DFT results

[PW91] Sn4C3Ge in P3m1: density of states within about 0.2 eV of the Fermi level = 0.240 states/eV per atom
[r²SCAN] PdNi3Si4 in Pm, +1.5% biaxial strain in the (001) plane, other dimensions held: density of states within about 0.2 eV of the Fermi level = 0.248 states/eV per atom
[r²SCAN] Fe3Co in P4/mmm: density of states within about 0.2 eV of the Fermi level = 0.336 states/eV per atom, mean Fermi velocity = 5.862 10⁵ m/s, spin polarisation near the Fermi level = -20.86 %, largest spin moment on one atom = 2.749 μB
[SCAN] AlWMo in Imm2, pressurized to 16 GPa: density of states within about 0.2 eV of the Fermi level = 0.552 states/eV per atom, mean Fermi velocity = 5.470 10⁵ m/s
[GGA-PBEsol] Sc2Ga2As3N in I4/mmm, lattice parameters set to Sc2In2As3N values: density of states within about 0.2 eV of the Fermi level = 0.214 states/eV per atom
[PBEsol+D3] Mg2CuPAs in P3m1: density of states within about 0.2 eV of the Fermi level = 0.340 states/eV per atom
[GGA-PBEsol] TaNbRu5Pt in Pmm2: density of states within about 0.2 eV of the Fermi level = 0.962 states/eV per atom
[r²SCAN+D4] Li2Ga2SSe3 in P3m1 (remark: doubtful): density of states within about 0.2 eV of the Fermi level = 0.049 states/eV per atom
[GGA-PBE] Hf2CoCuSn2 in P3m1 (remark: doubtful): density of states within about 0.2 eV of the Fermi level = 0.149 states/eV per atom
[GGA-PBEsol] AuCuSn8 in C222, +3% shear strain between [100] and [001] (remark: doubtful): density of states within about 0.2 eV of the Fermi level = 0.455 states/eV per atom
[vdW-DF-C09] BaSrIrO4 in I4mm, (001) biaxial strain, ε = +0.8%: density of states within about 0.2 eV of the Fermi level = 0.545 states/eV per atom
[GGA-PBE] RuFe2Pd in P4/mmm (remark: not the ground state): density of states within about 0.2 eV of the Fermi level = 1.528 states/eV per atom, mean Fermi velocity = 2.008 10⁵ m/s, spin polarisation near the Fermi level = -30.52 %, largest spin moment on one atom = 2.992 μB